Calculations on Ti2NbIr in Fm-3m with DFT-r2SCAN yield a reflectance (450 nm) of 63 %, a reflectance (550 nm) of 58 %, a reflectance (633 nm) of 54 % and a reflectance (650 nm) of 54 %.
With DFT-r2SCAN, we obtain for Cu2Rh3Sb in P-3m1 a states at the Fermi level of 0.66 per eV per atom.
With r2SCAN+U, we obtain for O3-type CoNaO2 an electrons per atom (filled shells, Co 3d) of 7.2, a band centre from the valence band top (filled shells, Co 3d) of -1.92 eV, an electrons per atom (filled shells, O 2p) of 5.1 and a band centre from the valence band top (filled shells, O 2p) of -3.11 eV.
With DFT-r2SCAN, we obtain for Ir4MgSn3Sr2 in P-4m2 a mean Bader basin volume (Sr) of 18.4 Å³, a mean Bader basin volume (Mg) of 6.2 Å³, a mean Bader basin volume (Ir) of 28.3 Å³ and a mean Bader basin volume (Sn) of 20.6 Å³.
With DFT-r2SCAN, we obtain for Y2CoRhGa4 in Amm2 an energy of formation of -0.67 eV per atom.
Calculations on AlAu3Y4 in Pmm2 with DFT-r2SCAN yield a field gradient Vzz (Al) of 2.08 ×10²¹ V/m², a field gradient's asymmetry (Al) of 0.12, a quadrupole coupling size (Al) of 7.37 MHz and a highest NQR line (Al) of 2.20 MHz.
With DFT-r2SCAN, we obtain for CoNiCuAl in F-43m a permittivity at 633 nm (ε1) of -11 and a permittivity at 633 nm (ε2) of 16.
With r2SCAN+rVV10 shifted to the HSE06 gap, we obtain for Cl3CsInRb in C2/m a theoretical onset above band gap of 0.61 eV, an onset of direct absorption at 10 per μm of 3.00 eV, a direct absorption at 589 nm of 0.00 per μm and an efficiency of an ideal solar cell 0.5 μm thick by direct absorption of 7.0 %.
Calculations on F6FeFrNi in Imma with r2SCAN+U shifted to the HSE06 gap yield a refractive index at 589 nm (along a) of 1.60, a refractive index at 589 nm (along b) of 1.57 and a refractive index at 589 nm (along c) of 1.61.
Calculations on Sr2Ir4InGe3 in P-4m2 with DFT-r2SCAN yield a volume of 19.5 Å³ per atom.
With r2SCAN+U+rVV10, we obtain for KTiBr4 in P-1 a hole mass (along c) of 1.2 m_e and a hole mass (at 13° from the normal to the bc plane) of 5.4 m_e.
With r2SCAN+rVV10, we obtain for Bi2MnNa3Se6 in P-1 a nearest neighbours (Mn–Se) of 2.57 Å, a nearest neighbours (Bi–Se) of 2.87 Å and a nearest neighbours (Na–Se) of 2.88 Å.
Calculations on AsF4KO in P21/c with DFT-r2SCAN yield a mean electron mass of 0.86 electron masses.
With DFT-r2SCAN, we obtain for CCo2La2Sn2 in C2/m a bulk modulus of 86 GPa.
With DFT-r2SCAN, we obtain for FeGeRhRu in F-43m an electrons per atom (filled shells, Ge 4s) of 1.3, a band centre from the Fermi level (filled shells, Ge 4s) of -10.59 eV, an electrons per atom (filled shells, Ge 4p) of 2.9 and a band centre from the Fermi level (filled shells, Ge 4p) of -5.26 eV.
With DFT-r2SCAN, we obtain for N2Sn3Sr9 in P-3m1 a net spin moment (with spin-orbit coupling) of 0.84 μB per formula unit.